First-principles data

| Compound | Case | Theory | Remark | Result |
|---|---|---|---|---|
| 2H-MoS2 (space group P63/mmc) with Nb replacing 4.17% of the Mo atoms (7.7×10²⁰ cm⁻³) | bulk layered crystal, periodic array of neutral dopants, at the undoped r2SCAN+rVV10 lattice, no spin-orbit coupling | TASK on r²SCAN+rVV10 geometries | not checked against measurements | valence-band shift ΔEv relative to the undoped crystal, aligned at the host cores 0.084 eV; band-unfolding weight of the VBM state 96 %; niobium character of the valence band edge 2.9 %; dopant-induced CB edge shift (host-core reference) 0.028 eV; Bloch character retained by the conduction band edge 95 %; Nb contribution to the conduction band minimum 0.3 % |
| ZnO (P63mc) with Nb on 6.25% of the Zn sites (2.6×10²¹ cm⁻³) | periodic array of neutral dopants, at the undoped r2SCAN lattice, no spin-orbit coupling | LAK on r²SCAN geometries | not checked against measurements | valence-band shift ΔEv relative to the undoped crystal, aligned at the host cores -0.009 eV; band-unfolding weight of the VBM state 72 %; niobium character of the valence band edge 0.1 %; VBM exchange splitting ΔEex (minority − majority) 0.008 eV; dopant-induced CB edge shift (host-core reference) -0.002 eV; Bloch character retained by the conduction band edge 94 % |
| GaN (P63mc) with O on 2.08% of the N sites (9.2×10²⁰ cm⁻³) | periodic array of neutral dopants, at the undoped r2SCAN lattice, no spin-orbit coupling | TASK on r²SCAN geometries | not checked against measurements | valence-band shift ΔEv relative to the undoped crystal, aligned at the host cores -0.049 eV; band-unfolding weight of the VBM state 97 %; oxygen character of the valence band edge 0.4 %; dopant-induced CB edge shift (host-core reference) -0.151 eV; Bloch character retained by the conduction band edge 98 %; O contribution to the conduction band minimum 1.6 % |
| InAs (F-43m) with Al on 6.25% of the In sites (1.1×10²¹ cm⁻³) | periodic array of neutral dopants, at the undoped r2SCAN+rVV10 lattice, no spin-orbit coupling | TASK on r²SCAN geometries | not checked against measurements | valence-band shift ΔEv relative to the undoped crystal, aligned at the host cores -0.045 eV; band-unfolding weight of the VBM state 97 %; aluminum character of the valence band edge 0.6 %; dopant-induced CB edge shift (host-core reference) 0.043 eV; Bloch character retained by the conduction band edge 100 %; Al contribution to the conduction band minimum 2.0 % |
| InGaZnO4 (R3m) with Sn on 4% of the In sites (4.9×10²⁰ cm⁻³) | crystal with Ga and Zn in separate layers, periodic array of neutral dopants, at the undoped r2SCAN lattice, no spin-orbit coupling | r2SCAN | not checked against measurements | valence-band shift ΔEv relative to the undoped crystal, aligned at the host cores 0.002 eV; band-unfolding weight of the VBM state 100 %; tin character of the valence band edge 0.0 %; dopant-induced CB edge shift (host-core reference) -0.052 eV; Bloch character retained by the conduction band edge 99 %; Sn contribution to the conduction band minimum 1.6 % |
| 1.0×10²¹ cm⁻³ In-doped SiC (polytype 4H, P63mc, C-site dopant fraction 2.08%) | periodic array of neutral dopants, site beside 4 Si (hexagonal), at the undoped r2SCAN lattice, site symmetry 3m, no spin-orbit coupling | TASK on r²SCAN geometries | not checked against measurements; another form is close in energy, and other methods may prefer it | valence-band shift ΔEv relative to the undoped crystal, aligned at the host cores -0.180 eV; band-unfolding weight of the VBM state 78 %; indium character of the valence band edge 1.4 %; VBM exchange splitting ΔEex (minority − majority) 0.021 eV; dopant-induced CB edge shift (host-core reference) 0.009 eV; Bloch character retained by the conduction band edge 92 % |
| P-4m2 Si3Ge with 7.5×10²⁰ B atoms/cm³ occupying 2.08% of the Si positions | ordered alloy, periodic array of neutral dopants, site beside 4 Si, at the undoped r2SCAN lattice, site symmetry -42m, no spin-orbit coupling | TASK on r²SCAN geometries | not checked against measurements; another form is close in energy, and other methods may prefer it | valence-band shift ΔEv relative to the undoped crystal, aligned at the host cores 0.088 eV; band-unfolding weight of the VBM state 99 %; boron character of the valence band edge 1.9 %; dopant-induced CB edge shift (host-core reference) 0.033 eV; Bloch character retained by the conduction band edge 99 %; B contribution to the conduction band minimum 0.0 % |
| F-43m InAs host with tellurium incorporated at 3.7% of the arsenic lattice positions (6.6×10²⁰ cm⁻³) | periodic array of neutral dopants, at the undoped r2SCAN+rVV10 lattice, no spin-orbit coupling | TASK on r²SCAN geometries | not checked against measurements | valence-band shift ΔEv relative to the undoped crystal, aligned at the host cores -0.062 eV; band-unfolding weight of the VBM state 99 %; tellurium character of the valence band edge 2.5 %; dopant-induced CB edge shift (host-core reference) -0.035 eV; Bloch character retained by the conduction band edge 99 %; Te contribution to the conduction band minimum 1.1 % |
| crystalline germanium (Fd-3m) with 8.1×10²⁰ cm⁻³ of bismuth impurities occupying 1.85% of the lattice sites | periodic array of neutral dopants, at the undoped r2SCAN lattice, no spin-orbit coupling, conduction band edge taken at L | LAK on r²SCAN geometries | not checked against measurements | valence-band shift ΔEv relative to the undoped crystal, aligned at the host cores -0.030 eV; band-unfolding weight of the VBM state 99 %; bismuth character of the valence band edge 3.1 %; dopant-induced CB edge shift (host-core reference) -0.094 eV; Bloch character retained by the conduction band edge 95 %; Bi contribution to the conduction band minimum 4.3 % |
| F-43m SiGe host with boron incorporated at 3.7% of the germanium lattice positions (8.7×10²⁰ cm⁻³) | ordered alloy, periodic array of neutral dopants, at the undoped r2SCAN lattice, no spin-orbit coupling | LAK on r²SCAN geometries | not checked against measurements | valence-band shift ΔEv relative to the undoped crystal, aligned at the host cores 0.075 eV; band-unfolding weight of the VBM state 99 %; boron character of the valence band edge 1.8 %; dopant-induced CB edge shift (host-core reference) 0.049 eV; Bloch character retained by the conduction band edge 98 %; B contribution to the conduction band minimum 0.5 % |
| SiGe (F-43m) with P on 1.56% of the Ge sites (3.7×10²⁰ cm⁻³) | ordered alloy, periodic array of neutral dopants, at the undoped r2SCAN lattice, no spin-orbit coupling | r2SCAN | not checked against measurements | valence-band shift ΔEv relative to the undoped crystal, aligned at the host cores -0.028 eV; band-unfolding weight of the VBM state 99 %; phosphorus character of the valence band edge 0.5 %; dopant-induced CB edge shift (host-core reference) -0.045 eV; Bloch character retained by the conduction band edge 97 %; P contribution to the conduction band minimum 2.7 % |
| 3C-SiC (F-43m) with P on 6.25% of the C sites (3.0×10²¹ cm⁻³) | periodic array of neutral dopants, at the undoped r2SCAN lattice, no spin-orbit coupling | HSE06 on r²SCAN geometries | not checked against measurements | valence-band shift ΔEv relative to the undoped crystal, aligned at the host cores 0.008 eV; band-unfolding weight of the VBM state 94 %; phosphorus character of the valence band edge 9.8 %; dopant-induced CB edge shift (host-core reference) -0.285 eV; Bloch character retained by the conduction band edge 99 %; P contribution to the conduction band minimum 5.3 % |